DFT results

Compound, Space group, Case, Method, Remark, "Lower of the electron and hole barriers from InP (HSE06, most stable facet) [eV]"
W4NiMg3Pb2Ca2Sr4O24, "P-1, No. 2", "(1-11) slab, against: InP", "band alignment (HSE06, as a correction to r2SCAN)", about 1.3 eV more on a face of like energy, -0.10